Simulation summary

Calculations on rhombohedral ZnSiPAs (R3m, No. 160) (-2% biaxial strain in the (0001) plane) with SevenNet-l3i5 (machine-learned potential) yield an energy relative to the unstrained cell of 5.274 meV/atom and a mean in-plane stress, positive in tension of -2.049 GPa.